Calculated properties

DFT-PBEsol gives diffusion of the pair of substitutional Cl and a vacancy on Al sites along the coincidence interface of Al-terminated θ-CuAl2(001) with O-terminated α-quartz SiO2(0001) (near-coincidence 3:5 cell, rotated through 15°, SiO2 layer under 3.5% and -0.4% in-plane strain) (remark: the same calculation in r2SCAN missed its lab check; an idealized interface) a defect segregation energy, E_seg, from the CuAl2 bulk to the boundary (negative for attraction) of -3.02 eV.
DFT-PBEsol predicts that diffusion of the pair of substitutional Ti and a vacancy on Cu sites along the (211) twin boundary in θ-CuAl2 (remark: not checked against measurements; the defect's lowest form includes an antisite, and might come apart) has a defect segregation energy, E_seg, from the CuAl2 bulk to the boundary (negative for attraction) of -0.91 eV.